Calculated properties

| compound | symmetry | case | theory | volume [Å3/atom] |
|---|---|---|---|---|
| O0.027Te0.973 | P3_121 | random solid solution | r²SCAN+rVV10 | 33.7 |
| Cu2CdSnTe3S | I-42m | random alloy | r²SCAN+rVV10 | 27.3 |